First-principles data

LaAuS$_{2}$ (space group P2$_{1}$/m), +2.4% uniaxial strain along [100] | PBEsol | lowest zone-centre optic mode frequency (negative when imaginary): 10.55 cm⁻¹ | relative permittivity ε$_{r}$ (electronic contribution, averaged over directions): 6.332 | static refractive index n(0) averaged over directions: 2.516
SrLa$_{2}$TiO$_{6}$ (space group R$\bar{3}$) | GW (G₀W₀@PBE) | calculated smallest valence-to-conduction band gap at the same k-point: 5.359 eV